orthorhombic Cs₄Rb₂C₃₂Te₉ (Pmm2) / r2SCAN+rVV10 / ρ 3.78 g cm⁻³ / crystal binding energy relative to isolated atoms 6.08 eV per atom / Fermi-level density of states 0.106 per eV per atom
tetragonal Ta₂W₂Co₂PbSn (I4/mmm) / DFT-r2SCAN / ρ 13.55 g cm⁻³ / energy relative to competing phases 133 meV atom⁻¹ / crystal binding energy relative to isolated atoms 5.94 eV per atom / Fermi-level density of states 0.33 per eV per atom
monoclinic KNa₄Pt₇Cu₃ (C2/m) / DFT-r2SCAN / ρ 10.82 g cm⁻³ / energy relative to competing phases 29 meV atom⁻¹ / crystal binding energy relative to isolated atoms 4.07 eV per atom / Fermi-level density of states 0.37 per eV per atom
trigonal Hf₂Hg₂N (P3̄m1) / DFT-r2SCAN / ρ 14.59 g cm⁻³ / energy relative to competing phases 13 meV atom⁻¹ / crystal binding energy relative to isolated atoms 4.53 eV per atom / Fermi-level density of states 0.28 per eV per atom